Simulation summary

Within a mean-field microkinetic model on RPBE//rev-vdW-DF2 (worse than guessing on published processes), thermal ALD of NiSi2 on Si-terminated NiSi2(111) from NiCp(NO), then SiH3Cl (doses: 10 Pa for 2 s then 100 Pa for 10 s, with 5 s purges) (remark: this model missed its lab check; growth from the precursor alone may be false; the model has no sink for the precursor's carbon, so any that stays limits growth; some by-products' volatility is assumed; saturation is unsure, as dense layers rebuild the surface; no growth of NiSi2; that may be false, as this functional puts deposition too far uphill) is found to have a net Ni gain per ALD cycle at a substrate temperature of 100 °C of 0.00 atoms/nm² and a net Si gain per ALD cycle at a substrate temperature of 100 °C of 0.00 atoms/nm².
Ni(CH2CHCH2)2/SiHCl3/H2 thermal ALD of NiSi (dosed in that order) on Ni/Si-terminated NiSi(111) (doses: 10 Pa for 2 s then 100 Pa for 10 s then 100 Pa for 10 s, with 5 s purges) was studied in a mean-field microkinetic model on r2SCAN+rVV10//rev-vdW-DF2 (worse than guessing on published processes) (remark: this model missed its lab check; growth from the precursor alone may be false; the model has no sink for the precursor's carbon, so any that stays limits growth; unlimited, CVD-like growth from an endless supply of gas, off the film's composition, with solid C favoured; the precursor alone deposits more if its residues can form a compound), where its net Ni gain per ALD cycle at a substrate temperature of 400 °C equals 3.3 atoms/nm² and its net Si gain per ALD cycle at a substrate temperature of 400 °C equals 0.00 atoms/nm².